Calculated properties

Calculations on the (001) surface of LaYCo4B4 (P4/mmm) (no spin) with r2SCAN yield a work function Φ of 2.11 eV.